[rev-vdW-DF2] trigonal In5Ga3Se8 (P3m1, No. 156) (remark: doubtful: the gap is so narrow that the bands may be inverted): mean electron effective mass = 0.07 m_e
[GLLB-SC] tetragonal CsCaBi (P4/nmm, No. 129), at a pressure of 3 GPa: mean electron effective mass = 0.20 m_e
[DFT-r2SCAN] monoclinic Ba2HfSe4 (P21/m, No. 11): mean electron effective mass = 0.65 m_e
[BLYP+D3(BJ)] triclinic Mg3PbZn2S6 (P1, No. 1): mean electron effective mass = 1.05 m_e
[rVV10] CH7F5N6O2S (P-1), at 2 GPa: mean electron effective mass = 3.35 m_e
[HSE06+D3] orthorhombic C2H6Cl5SeTa (Cmc21, No. 36), at a pressure of 0.5 GPa (remark: doubtful): mean electron effective mass = 4.57 m_e
[rev-vdW-DF2] orthorhombic Ge2SeTe (Pmn21, No. 31) (remark: doubtful: the gap is so narrow that the bands may be inverted): mean electron effective mass = 0.27 m_e
[r2SCAN+D3(BJ)] trigonal SnZnSe2 (P3m1, No. 156) (remark: doubtful): mean electron effective mass = 0.44 m_e
[DFT-r2SCAN] trigonal CaMnTeSO8 (P3m1, No. 156), in the unit cell of CaMgTeSO8: mean electron effective mass = 0.53 m_e
[r2SCAN+D3(BJ)] triclinic C7H3ClN2O2 (P-1, No. 2), at a pressure of 3 GPa (remark: doubtful): mean electron effective mass = 5.27 m_e
[rVV10] cubic Kr (Fm-3m, No. 225), at a pressure of 2 GPa: mean electron effective mass = 0.37 m_e; vs experiment: Kr (solid, Fm-3m) at ambient pressure: electron mass = 0.5 m_e (from Wannier series of methyl iodide impurity, impurity absorption spectra)
[DFT-r2SCAN] monoclinic RbLiCuP (P21/m, No. 11): mean electron effective mass = 0.33 m_e
[DFT-HSE06] rhombohedral Ga2B2P3Sb (R3m, No. 160), (0001) biaxial strain, ε = +4.5%: mean electron effective mass = 0.20 m_e
[DFT (LDA)] orthorhombic Sr2C3 (Pnnm, No. 58): mean electron effective mass = 0.58 m_e
[rev-vdW-DF2] AlS (P63/mmc): mean electron effective mass = 0.53 m_e
[WC] monoclinic Mg2Cu4SiGeS6Se2 (Cm, No. 8), at a pressure of 10 GPa: mean electron effective mass = 0.29 m_e
[r2SCAN+rVV10] PbC2O4 (C2/c), +1.6% biaxial strain in the (010) plane, other dimensions held (remark: doubtful): mean electron effective mass = 3.28 m_e
[DFT-PBEsol] Al2TeSe2 (P1), on the lattice of Ga2TeSe2 (remark: doubtful): mean electron effective mass = 0.39 m_e
[DFT-PBEsol] orthorhombic BaSrGa2H10 (Imm2, No. 44): mean electron effective mass = 0.31 m_e
[DFT-HSE06] monoclinic PbGe2Cl6 (C2/m, No. 12), uniaxial strain ε = -2% along [100]: mean electron effective mass = 0.51 m_e
[DFT-r2SCAN] TlPbBr3 (I4/mcm): mean electron effective mass = 0.25 m_e
[MS-B86bl] chalcopyrite MgSiP2 (I-42d), -4.5% uniaxial strain along [110], other dimensions held: mean electron effective mass = 0.34 m_e
[DFT-PBEsol] orthorhombic Ga2SiO5 (Pnma, No. 62), at a pressure of 9 GPa: mean electron effective mass = 0.36 m_e
[r2SCAN+D3(BJ)] CO2-I, at a pressure of 1.5 GPa: mean electron effective mass = 0.72 m_e